monoclinic zirconium(IV) oxide (P2_1/c), Tc-on-Zr substitution (TcZr), charge 0, spin 3/2, about C1 symmetry, nucleus: O with 1 Tc at 2.12 Å and 3 Zr at 2.16 to 2.29 Å, 2.12 Å from the atom with the most spin
functional: r2SCAN on HSE06 geometries
remark: in a test radical the isotropic part was over 25% off the all-electron value
isotropic part of the ¹⁷O hyperfine tensor: -5.47 MHz
anisotropic part b of the ¹⁷O hyperfine interaction (A∥ = a_iso + 2b): 1.83 MHz

monoclinic hafnium(IV) oxide (P2_1/c), Si-Sr pair (SiHf–SrHf), charge -1, spin 1/2, about C1 symmetry, nucleus: O with 1 Si at 1.73 Å, 1 Hf at 2.26 Å and 1 Sr at 2.61 Å, 2.08 Å from the atom with the most spin
functional: DD-PBE0 on HSE06 geometries
remark: this charge is never the stable one
isotropic part of the ¹⁷O hyperfine tensor: -77.0 MHz
anisotropic part b of the ¹⁷O hyperfine interaction (A∥ = a_iso + 2b): -75.3 MHz
¹⁷O quadrupolar coupling constant CQ: 7.52 MHz
N↑ − N↓ in the atom's Voronoi cell: 0.456 electrons